Calculated properties

CaO3 in Aea2, #41
functional: DFT-HSE06
theoretical band gap: 4.66 eV

Ni2MnTe3 in P21/m
functional: DFT-r2SCAN
flatness of the equilibrium shape: 3.708
share of the equilibrium shape on its main form of face: 69 %

CrOCl in Pmmn, #59
functional: r²SCAN+rVV10
remark: the magnetic order is undecided
magnetic moment: 1.00 μB/atom

Y3HfSb5 in P6_3/mcm, #193
functional: r²SCAN+rVV10
density: 7.57 g/cm³
energy above competing phases: 86 meV/atom
cohesive energy: 4.76 eV/atom
states at Fermi level: 0.38 per eV per atom

ZnInGaO4 in R3m, #160
functional: DD-RSH-CAM with spin-orbit coupling
theoretical excess of the least direct gap over the band gap by DD-RSH-CAM: 0.00 eV

Hf2Co3Ni4 in C2/m, neutral Co vacancy, Co-rich
functional: DFT-r2SCAN
formation energy: 1.73 eV

CaZn15Si8O40(021) slab in P1, #1
functional: DFT-r2SCAN
surface energy: 0.70 J/m2

KAg7Ta4Nb4O24 in I4mm, #107
functional: DFT-HSE06
theoretical band gap with spin-orbit coupling: 2.87 eV
density: 7.56 g/cm³
energy above competing phases: 39 meV/atom